Simulation summary

crystal	system	functional	remark	result
bromine transfer from adsorbed SiBrI2 to the Si-terminated (10-11) surface of hexagonal MoSi2 to form adsorbed SiI2	-	optB88-vdW//rev-vdW-DF2	the same calculation in rev-vdW-DF2 missed its lab check; the surface itself rearranges	activation barrier relative to the adsorbed reactant 0.30 eV
2H-MoSe2 (P63/mmc) with Re on 2% of the Mo sites (3.2×10²⁰ cm⁻³)	bulk layered crystal, periodic array of neutral dopants, at the undoped r2SCAN+rVV10 lattice, no spin-orbit coupling	r²SCAN on r²SCAN+rVV10 geometries	the same calculation in HSE06 missed its lab check; the sampled k-points may miss some valleys	electron optical effective mass (undoped host, same electron concentration, jellium background) 0.636 m0; Drude plasma frequency of the pristine host with the same electron concentration and a uniform compensating background 0.837 eV
baddeleyite (zirconia)	Zr vacancy defect, charge -1, spin 1/2, about C1 symmetry, nucleus: O with 2 Zr at 1.92 to 1.97 Å, 2.57 Å from the atom with the most spin	hybrid DFT (HSE06)	the state is in doubt	¹⁷O A_iso -4.21 MHz; A_dip(¹⁷O) (A∥ = A_iso + 2A_dip) -3.31 MHz; ¹⁷O quadrupole coupling constant 1.33 MHz; η_Q 0.19; integrated spin magnetization in the atom's Voronoi volume 0.018 electrons; s-orbital spin population in the atom's PAW sphere 0.001 electrons
gas-phase reaction Mo(CH2CHCH2)4 → Mo(CH2CHCH2)2(CH2CHCH) + CH3CHCH2	-	transition-state theory on ωB97M(2)//PBE0-D3(BJ) with Lindemann falloff	the same calculation in ωB97M-V missed its lab check on main-group rates	log10 of the first-order rate constant in s⁻¹ at 300 °C under 100 Pa of N2 -7.7